Computed values

Formula, Space group, Theory, Result
La3Pt4Al7, "C2/m, #12", r2SCAN, reflectance (λ = 450 nm) 50 %; reflectance (λ = 550 nm) 59 %; reflectance (λ = 633 nm) 62 %; reflectance (λ = 650 nm) 62 %
Al2AmCl8, "P2/c, #13", r²SCAN+rVV10 shifted to the HSE06 gap, energy at which direct absorption first reaches 1 per micrometre 3.37 eV; calculated offset of the absorption onset above the band gap 0.32 eV; energy at which direct absorption first reaches 10 per micrometre 4.16 eV; α_dir(589 nm) 0.00 per μm; ideal PCE at 0.5 μm absorber thickness (direct transitions only) 2.0 %
RaTa2V2O11, "R-3m, #166", r2SCAN, conduction-band density-of-states effective mass 1.8 m_0; conduction-band effective DOS at 300 K 6.3e+19 cm⁻³; energy difference between the first and second conduction bands 0.00 eV; hole effective mass mh* 2.5 m_0; hole density-of-states effective mass 3.6 m_0; valence-band effective DOS at 300 K 1.7e+20 cm⁻³
Ba2Zn3F10, C2/m, r2SCAN, energy above the ground-state hull 0.0 meV atom⁻¹; cohesive energy 4.41 eV/atom; density 5.37 g/cm3